First-principles data

When Mg diffusion along the Σ3 (111)[1-10] symmetric tilt grain boundary in fcc Al is calculated with RPBE (remark: the same calculation in r2SCAN missed its lab check), the segregation energy from its most stable site in bulk Al (negative if bound) is -0.03 eV.

We ran RPBE on O diffusion along the coincidence interface of Al(111) with Ti-terminated TiN(111) (matched at 13:12 surface cells, rotated by 16.1°, TiN strained by -1.7% and -1.7%) (remark: the same calculation in r2SCAN missed its lab check; an idealized interface) and found that its segregation energy from its most stable site in bulk Al (negative if bound) is -0.41 eV.